Computed values

Si, pair made of substitutional gold and substitutional selenium, charge +2, spin 1/2, about Cs symmetry by r2SCAN on HSE06 geometries → total spin-up minus spin-down population of the Au atoms 0.17 electrons, total spin-up minus spin-down population of the Se atoms 0.01 electrons, total spin-up minus spin-down population of the Si atoms 0.83 electrons